Calculated properties

RPBE on rescaled r2SCAN geometries predicts that an isolated 0.84 nm thick (101̄0) slab of molybdenum phosphide (MoP) [P6̄m2] (asymmetric slab of 6 atomic layers, ordered F adlayer (9.7 atoms/nm²) on the P-terminated top surface) (remark: not checked against measurements) has a fluorine adsorption energy ΔE_ads per adatom (referenced to ½ F₂, negative if favorable, without zero-point correction) of -2.99 eV.